hexagonal CsSc2Zr5N8 (P-6m2), (0001) surface plane | r2SCAN+rVV10 | work function: 2.24 eV